At the GGA-PBEsol level, Pd6Ge2As in P-62m (remark: without LO-TO splitting) shows a highest zone-center phonon of 234 cm-1.
According to GGA-PBEsol, Ga2MoNb2 in No. 127 (remark: without LO-TO splitting) has a highest zone-center phonon of 328 cm-1.
According to MACE-MPA-0 (machine-learned potential), MgOSc2 in No. 160 (remark: without LO-TO splitting) has a highest zone-center phonon of 364 cm-1.
At the GGA-PBEsol level, Pd2SiY in No. 194 (remark: without LO-TO splitting) shows a highest zone-center phonon of 288 cm-1.
According to PET-OMat-S (machine-learned potential), La2NiTiO6 in R-3 (remark: not the ground state; without LO-TO splitting) has a highest zone-center phonon of 701 cm-1.
According to GGA-PBEsol, Ba4I4Te in No. 12 (remark: without LO-TO splitting) has a highest zone-center phonon of 129 cm-1.
At the GGA-PBEsol level, Cu5GePd6 in No. 65 (remark: without LO-TO splitting) shows a highest zone-center phonon of 241 cm-1.
At the GGA-PBEsol level, Mn2S4V in No. 12 (remark: without LO-TO splitting) shows a highest zone-center phonon of 376 cm-1.
At the PET-OMat-S (machine-learned potential) level, In5Mg4Zn in No. 123 (remark: doubtful: it relaxed to a cell whose proportions differ from the given one's by over 8%; without LO-TO splitting) shows a highest zone-center phonon of 183 cm-1.
According to GGA-PBEsol, CrIr2Rh in No. 119 (remark: without LO-TO splitting) has a highest zone-center phonon of 234 cm-1.
According to MEAM (force field), MoPd12 in Im-3 (remark: without LO-TO splitting) has a highest zone-center phonon of 271 cm-1.
According to MACE-MPA-0+D3(BJ) (machine-learned potential), Br6Ca2Hg in No. 12 (remark: without LO-TO splitting) has a highest zone-center phonon of 227 cm-1.
At the MACE-MPA-0 (machine-learned potential) level, VCr5 in Cmmm (remark: without LO-TO splitting) shows a highest zone-center phonon of 331 cm-1.
At the MACE-MPA-0 (machine-learned potential) level, AlPt2Y in No. 194 (remark: without LO-TO splitting) shows a highest zone-center phonon of 293 cm-1.
According to GGA-PBEsol, CsCuF3 in No. 127 (remark: doubtful; without LO-TO splitting) has a highest zone-center phonon of 532 cm-1.
At the PET-OMat-S (machine-learned potential) level, As4Ga2In3Sb in No. 160 (remark: without LO-TO splitting) shows a highest zone-center phonon of 237 cm-1.
At the PET-OMat-S (machine-learned potential) level, Fe4NiPt in No. 47 (remark: doubtful: it relaxed to a cell whose proportions differ from the given one's by over 8%; without LO-TO splitting) shows a highest zone-center phonon of 260 cm-1.
At the PET-MAD-S 1.6 (machine-learned potential) level, BaCl6InLi in No. 149 (remark: without LO-TO splitting) shows a highest zone-center phonon of 290 cm-1.
According to GGA-PBEsol, Cl6Cs2CuMn in No. 139 (remark: without LO-TO splitting) has a highest zone-center phonon of 333 cm-1.
At the SevenNet-l3i5 (machine-learned potential) level, MgAu6Zn5 in Immm (remark: doubtful: it relaxed to a cell whose proportions differ from the given one's by over 8%; without LO-TO splitting) shows a highest zone-center phonon of 225 cm-1.
At the GGA-PBEsol level, BaMnP in No. 129 (remark: without LO-TO splitting) shows a highest zone-center phonon of 390 cm-1.
According to PET-OMat-S (machine-learned potential), FeIrGa in P-62m (remark: without LO-TO splitting) has a highest zone-center phonon of 240 cm-1.
According to PET-OMat-S (machine-learned potential), TaPtZn2 in P4mm (remark: without LO-TO splitting) has a highest zone-center phonon of 196 cm-1.
At the PET-MAD-S 1.6+D3(BJ) (machine-learned potential) level, BaS4Sr3 in No. 123 (remark: without LO-TO splitting) shows a highest zone-center phonon of 270 cm-1.